Crystal; Symmetry; System; Theory; Remark; Result
In3Te2; -; film with its surfaces parallel to the (11-20) planes, approx. thickness 9 Å, Sc instead of the outermost In; LDA; -; E_vac − E_CBM 3.82 eV
SnInTe; R-3m, rhombohedral; isolated sheet, 2 layers thick; rev-vdW-DF2; -; energy of cleavage 0.24 J/m2
Ga4P2AsSb; P-4m2, tetragonal; neutral arsenic-on-phosphorus antisite, 32-site supercell, all Δμ = 0 relative to the elemental phases; r²SCAN+D3(BJ)-ATM+SOC; doubtful: it includes the strain energy of another functional's geometry; energy of formation 0.04 eV
Al3Ga6As5TeSb3; P31m, trigonal; middle dopant pair; LDA; doubtful: it includes the strain energy of another functional's geometry; pair interaction energy E_int (negative values indicate attraction) -0.020 eV
Pt3CaP; I4mm, tetragonal; neutral calcium self-interstitial, 25-atom supercell; r2SCAN; -; N(E) within ~0.4 eV of EF 0.352 states/eV per atom
Fe4HfMg; F-43m, cubic; neutral hafnium-on-magnesium antisite, 24-site supercell, all Δμ = 0 relative to the elemental phases; r2SCAN; doubtful; energy of formation -1.43 eV
Pd2ScMg2; P-3m1, trigonal; -; PBEsol; -; ΔHf -0.60 eV per atom
BiMgO3; R-3, rhombohedral; neutral interstitial lithium atom, 70-atom supercell; HSE06; doubtful: the run may have ended in a false, metastable or unconverged electronic or spin state; computed widest DOS gap near the Fermi level EF 1.730 eV
Ga2CuPd3; Ibam, orthorhombic; (010) surface, 13.1-Å-thick slab; r2SCAN; -; "⟨dNN⟩ 2.491 Å; slab thickness between the outermost nuclei 10.74 Å; minimum interatomic distance 2.464 Å"
SnPbSTe; Cm, monoclinic; -; HISS; -; average electron effective mass 0.22 mₑ
Al4InP2As3; Cm, monoclinic; (010) surface, 8.0-Å-thick slab; LDA; -; computed bandgap 1.29 eV
SnCd2Se4; I-4, tetragonal; -; HSE06; -; "cell parameter a 5.868 Å; unit-cell edge length c 11.90 Å; mass density 5.343 g cm⁻³; ⟨dNN⟩ 2.581 Å; Se–neighbour distance averaged over the 3 closest atoms 2.631 Å"